DFT results

At the PET-OMAD-S (machine-learned potential) level, ZnSiN2 (zinc silicon nitride) (R3m, no. 160) (remark: without LO-TO splitting) shows a highest zone-center phonon of 1005 cm⁻¹. According to MACE-MPA-0 (machine-learned potential), ordered Mg0.2Hg0.8S (I-4m2, no. 119) (remark: without LO-TO splitting) has a highest zone-center phonon of 308 cm⁻¹. According to PET-OMat-S (machine-learned potential), GdYN2 (gadolinium yttrium nitride) (P4/mmm, no. 123) (remark: without LO-TO splitting) has a highest zone-center phonon of 398 cm⁻¹. At the LDA level, SnSb2Se2Te2 (R3m) (remark: without LO-TO splitting) shows a highest zone-center phonon of 181 cm⁻¹.